According to PET-OMat-S (machine-learned potential), TiSi (Cmmm) (+3% biaxial strain in the (001) plane) has a lowest optical phonon frequency at Γ (imaginary shown as negative) of 147.2 1/cm.